First-principles data

* Na2GaAlSn4 (301) surface (P2_1): r²SCAN specific surface energy 0.61 J m-2